Simulation summary

palladium germanide Pd2Ge3 [#194] / rVV10 / electronic density of states near the Fermi level (within about 0.2 eV): 0.407 states/eV per atom
Pt2Al3 [P-3m1], +2.4% uniaxial strain along [0001], other dimensions held / rMS-RPBEl / electronic density of states near the Fermi level (within about 0.2 eV): 0.172 states/eV per atom / elastic strain energy: 8.493 meV per atom / σ (uniaxial, tension positive): 6.851 GPa
V7Ni [Im-3m] / DFT-HSE06 / electronic density of states near the Fermi level (within about 0.2 eV): 0.761 states/eV per atom
Pt-Pb compound Pt7Pb [#225], (110)-plane biaxial strain: +2% / DFT-r2SCAN (remark: doubtful: the average over energy may be far from the value at the Fermi level itself, and can even change the other way) / electronic density of states near the Fermi level (within about 0.2 eV): 1.107 states/eV per atom
SrIn [P63/mmc] / DFT (LDA) (remark: doubtful) / electronic density of states near the Fermi level (within about 0.2 eV): 0.646 states/eV per atom
B4 Bi1 P1 Sb2 [#25] / TPSS / electronic density of states near the Fermi level (within about 0.2 eV): 0.021 states/eV per atom
Ta3Sn [Pm-3n], +2% uniaxial strain along [111] / OFR2 / electronic density of states near the Fermi level (within about 0.2 eV): 1.093 states/eV per atom
Cd1 Ge1 P2 [#115], in the CdSnP2 lattice / DFT-PBEsol / electronic density of states near the Fermi level (within about 0.2 eV): 0.148 states/eV per atom
Ag3CuAl6 [P3m1] / DFT-PBEsol / electronic density of states near the Fermi level (within about 0.2 eV): 0.297 states/eV per atom
V-Ni compound VNi [#166] / DFT-r2SCAN / electronic density of states near the Fermi level (within about 0.2 eV): 1.005 states/eV per atom / Fermi-surface average of vF: 3.715 10⁵ m/s / E − E(CsCl-type): 74.63 meV per atom
tin telluride Sn2Te [#63] / rVV10 / electronic density of states near the Fermi level (within about 0.2 eV): 0.176 states/eV per atom
W-Ru compound W2Ru5 [#166], (0001)-plane biaxial strain: +1.2% / DFT-r2SCAN / electronic density of states near the Fermi level (within about 0.2 eV): 1.095 states/eV per atom / elastic strain energy: 7.765 meV per atom / average in-plane normal stress (+ tensile, − compressive): 6.942 GPa
T′-La2CuO4 [I4/mmm] / optB88-vdW / electronic density of states near the Fermi level (within about 0.2 eV): 0.144 states/eV per atom
RhNi3Cu4 [I4/mmm], at 15 GPa / GAM / electronic density of states near the Fermi level (within about 0.2 eV): 1.245 states/eV per atom / spin polarization near the Fermi level: -64.62 % / largest local magnetic moment (spin contribution): 0.557 μB
Se1 Te1 [#12], (001) in-plane biaxial strain of +2%, no out-of-plane cell relaxation / DFT (LDA) (remark: doubtful: it relaxed to a cell whose proportions differ from the given one's by over 8%) / electronic density of states near the Fermi level (within about 0.2 eV): 0.408 states/eV per atom / Fermi-surface average of vF: 7.307 10⁵ m/s / elastic strain energy: 7.932 meV per atom / average in-plane normal stress (+ tensile, − compressive): 2.004 GPa
LuMn2Sn2 [I4/mmm], -4.5% biaxial strain in the (100) plane / DFT-PBEsol (remark: not the ground state) / electronic density of states near the Fermi level (within about 0.2 eV): 1.051 states/eV per atom / largest local magnetic moment (spin contribution): 2.909 μB / elastic strain energy: 21.42 meV per atom / average in-plane normal stress (+ tensile, − compressive): -3.798 GPa
rock-salt HgO [#225], initialized in the I4/mmm phase / DFT-PBEsol / electronic density of states near the Fermi level (within about 0.2 eV): 0.380 states/eV per atom / Fermi-surface average of vF: 3.212 10⁵ m/s / total energy with respect to the NaCl-type structure: 0.00 meV per atom
CsTiI3 [P63/mmc], +1% biaxial strain in the (10-10) plane / DFT-r2SCAN / electronic density of states near the Fermi level (within about 0.2 eV): 0.796 states/eV per atom / spin polarization near the Fermi level: 99.99 % / largest local magnetic moment (spin contribution): 1.359 μB
Sc-Zn-Cu-Ga compound Sc4ZnCuGa2 [#123] / DFT-r2SCAN / electronic density of states near the Fermi level (within about 0.2 eV): 0.662 states/eV per atom
nickel titanium sulfide NiTi2S4 [#12], under 2 GPa pressure / WC / electronic density of states near the Fermi level (within about 0.2 eV): 0.320 states/eV per atom
Nb3Au4 [I4/mmm] / BLYP / electronic density of states near the Fermi level (within about 0.2 eV): 0.756 states/eV per atom
strontium nickel ruthenium germanide SrNiRuGe2 [#119], (100) in-plane biaxial strain of +1.6%, no out-of-plane cell relaxation / vdW-DF-cx / electronic density of states near the Fermi level (within about 0.2 eV): 0.397 states/eV per atom
Cd-Ag compound CdAg3 [#194], (0001)-plane biaxial strain: -1.5% / vdW-DF / electronic density of states near the Fermi level (within about 0.2 eV): 0.235 states/eV per atom
Rh-Ni compound RhNi4 [#139] / DFT-PBEsol / electronic density of states near the Fermi level (within about 0.2 eV): 1.633 states/eV per atom / spin polarization near the Fermi level: -53.01 % / largest local magnetic moment (spin contribution): 0.665 μB / local orbital moment on the most magnetic species: 0.051 μB
YCd2Al2 [I4/mmm] / GAM / electronic density of states near the Fermi level (within about 0.2 eV): 0.278 states/eV per atom
Co-Ga-Al compound Co5Ga4Al [#123], uniaxial [110] strain of -1.5% / DFT-HSE06 (remark: doubtful: the average over energy may be far from the value at the Fermi level itself, and can even change the other way) / electronic density of states near the Fermi level (within about 0.2 eV): 0.264 states/eV per atom
Pd-Ni-Au-In compound PdNi3Au3In3 [#156], (0001)-plane biaxial strain: -1.6% / DFT-PBEsol / electronic density of states near the Fermi level (within about 0.2 eV): 0.499 states/eV per atom / elastic strain energy: 6.737 meV per atom / average in-plane normal stress (+ tensile, − compressive): -3.998 GPa
Ni-Al compound Ni5Al3 [#156] / DFT-PBEsol / electronic density of states near the Fermi level (within about 0.2 eV): 0.992 states/eV per atom / spin polarization near the Fermi level: -49.68 % / polycrystalline shear modulus in the Voigt-Reuss-Hill approximation: 57.21 GPa / E_Hill: 153.2 GPa / c11: 227.0 GPa / c12: 126.1 GPa; vs measured: Ni5Al3 (Cmmm): Young's modulus 196 GPa
Ta2Ti2Cu3 [P3m1] / WC / electronic density of states near the Fermi level (within about 0.2 eV): 1.088 states/eV per atom
BaAg2AlS4 [I-42m] / vdW-DF-cx / electronic density of states near the Fermi level (within about 0.2 eV): 0.404 states/eV per atom
cadmium tungsten vanadium nitride Cd2WVN4 [#187] / MS-B86bl / electronic density of states near the Fermi level (within about 0.2 eV): 0.287 states/eV per atom / spin polarization near the Fermi level: -35.87 % / largest local magnetic moment (spin contribution): 0.963 μB
Al-W-Co compound Al5WCo4 [#123] / HISS / electronic density of states near the Fermi level (within about 0.2 eV): 0.261 states/eV per atom